First-principles data

With DFT (r2SCAN), we obtain for the (10-12) symmetric tilt boundary about the [1-210] axis in hexagonal close-packed Os (remark: not checked against measurements) an ideal work of separation of 6.47 J m-2.
Calculations on the (22-41)[1-100] symmetric tilt grain boundary in hcp Ti with DFT (r2SCAN) (remark: not checked against measurements; r2SCAN puts another bulk phase lower; the work of separation may be too high; may not be converged; may depend on the cell's size) yield an ideal work of separation of 3.47 J m-2.